Crystal & Space group & System & Theory & Mean atomic volume [A^3/atom] \\
\hline
V$_2$Nb$_2$CN$_3$ & P2/m & - & r2SCAN & 10 \\
Zr3TaC2N2 & R-3m & -1.5% biaxial strain in the (0001) plane & r2SCAN+D3(BJ)-ATM & 12 \\
Nb2IrZn & P4/mmm & - & MS2 & 16 \\
AuK$_2$Rb$_2$ICl$_2$ & P2/m & - & MACE-MPA-0 (machine-learned potential) & 40 \\